Si_Al defect 4.7 Å below the Al(111) surface | rev-vdW-DF2 (remark: this method missed its lab check on pure metals) | substitution energy (Si taken from solid Si, Al returned to solid Al) 0.46 eV
Sb in place of one Al atom 4.9 Å below the Al/Sc-terminated Al3Sc(111) surface | rev-vdW-DF2 (remark: this method missed its lab check on pure metals) | substitution energy (Sb taken from gaseous SbH3 minus 3/2 H2, Al returned to solid Al) -1.01 eV
O in place of one Ti atom 3.1 Å below the Si/Ti-terminated TiSi(210) surface, axes b < c < a, O relaxes off the site | BEEF-vdW on rescaled rev-vdW-DF2 geometries (remark: the same calculation in rev-vdW-DF2 missed its lab check on pure metals) | substitution energy (O taken from gaseous H2O minus H2, Ti returned to solid Ti) 2.71 eV | segregation energy (from the like site 5.1 Å deep, negative if this site is favored) -0.80 eV
Mn in place of one Ir atom 3.8 Å below the Ir(100) surface | r2SCAN+rVV10 on rescaled rev-vdW-DF2 geometries (remark: the same calculation in rev-vdW-DF2 missed its lab check on pure metals; the real surface reconstructs, unlike this one) | substitution energy (Mn taken from a free Mn atom, Ir returned to solid Ir) -4.24 eV
Ag_Rh defect 2.3 Å beneath the Al/Rh-terminated (110) surface of RhAl | RPBE on rescaled rev-vdW-DF2 geometries (remark: the same calculation in rev-vdW-DF2 missed its lab check on pure metals) | substitution energy (Ag taken from solid Ag, Rh returned to solid Rh) 2.06 eV | segregation energy (from the like site 4.3 Å deep, negative if this site is favored) -0.47 eV
Si-terminated TaSi2(10-12) surface with one Si atom at 0.4 Å depth replaced by Ti | r2SCAN+rVV10 on rescaled rev-vdW-DF2 geometries (remark: the same calculation in rev-vdW-DF2 missed its lab check on pure metals) | substitution energy (Ti taken from solid Ti, Si returned to solid Si) 0.91 eV | segregation energy (from the like site 4.2 Å deep, negative if this site is favored) -0.02 eV
Hf_Si defect 3.0 Å beneath the Co/Si-terminated (100) surface of CoSi | rev-vdW-DF2 (remark: this method missed its lab check on pure metals; the clean slab may be magnetic) | substitution energy (Hf taken from solid Hf, Si returned to solid Si) 0.87 eV
one C atom filling a single Cu vacancy 1.0 Å beneath the Al-terminated (001) facet of CuAl2 (θ), C moves off-site on relaxation | RPBE on rescaled rev-vdW-DF2 geometries (remark: the same calculation in rev-vdW-DF2 missed its lab check on pure metals) | substitution energy (C taken from gaseous CH4 minus 2 H2, Cu returned to solid Cu) 2.80 eV | segregation energy (from the like site 3.5 Å deep, negative if this site is favored) -1.02 eV
Mo_Rh defect 4.0 Å below the Rh(110) surface | r2SCAN+rVV10 on rescaled rev-vdW-DF2 geometries (remark: the same calculation in rev-vdW-DF2 missed its lab check on pure metals) | substitution energy (Mo taken from solid Mo, Rh returned to solid Rh) -1.13 eV | segregation energy (from the like site 5.2 Å deep, negative if this site is favored) -0.10 eV
B in place of one Ru atom 0.8 Å below the stepped Ru(10-15) surface | RPBE on rescaled rev-vdW-DF2 geometries (remark: the same calculation in rev-vdW-DF2 missed its lab check on pure metals) | substitution energy (B taken from gaseous BH3 minus 3/2 H2, Ru returned to solid Ru) -0.21 eV | segregation energy (from the like site 3.9 Å deep, negative if this site is favored) -1.27 eV
B in place of one Si atom 1.4 Å below the Si-terminated NiSi2(111) surface | r2SCAN+rVV10 on rescaled rev-vdW-DF2 geometries (remark: the same calculation in rev-vdW-DF2 missed its lab check on pure metals) | substitution energy (B taken from gaseous BH3 minus 3/2 H2, Si returned to solid Si) 0.49 eV | segregation energy (from the like site 4.6 Å deep, negative if this site is favored) 0.03 eV
substitutional F at the W site 5.1 Å below the Si-terminated (112) surface of tetragonal WSi2, F moves off-site on relaxation | BEEF-vdW on rescaled rev-vdW-DF2 geometries (remark: the same calculation in rev-vdW-DF2 missed its lab check on pure metals) | substitution energy (F taken from gaseous HF minus ½ H2, W returned to solid W) 3.98 eV
Mg_Mo defect 4.6 Å below the Mo(100) surface | r2SCAN+rVV10 on rescaled rev-vdW-DF2 geometries (remark: the same calculation in rev-vdW-DF2 missed its lab check on pure metals; run without spin, though it may be magnetic) | substitution energy (Mg taken from solid Mg, Mo returned to solid Mo) 1.35 eV
Zn_Si defect 2.5 Å beneath the Ni/Si-terminated (111) surface of NiSi, indices refer to a cell with b < a < c | RPBE on rescaled rev-vdW-DF2 geometries (remark: the same calculation in rev-vdW-DF2 missed its lab check on pure metals) | substitution energy (Zn taken from solid Zn, Si returned to solid Si) 0.74 eV | segregation energy (from the like site 4.9 Å deep, negative if this site is favored) 0.12 eV
Ga in place of one Si atom in the top plane of the Si-terminated MnP-type RhSi(011) surface, indices refer to a cell with b < a < c | RPBE on rescaled rev-vdW-DF2 geometries (remark: the same calculation in rev-vdW-DF2 missed its lab check on pure metals) | substitution energy (Ga taken from gaseous GaH3 minus 3/2 H2, Si returned to solid Si) -1.00 eV | segregation energy (from the like site 4.2 Å deep, negative if this site is favored) -0.59 eV
Sn on Ru's site in amorphous Ru50Ta50, mean over sites | RPBE on r2SCAN geometries (remark: not checked against measurements; a learned potential made the glass; only 2 sites gave a value) | substitution energy (against bulk Sn and bulk Ru) 0.68 eV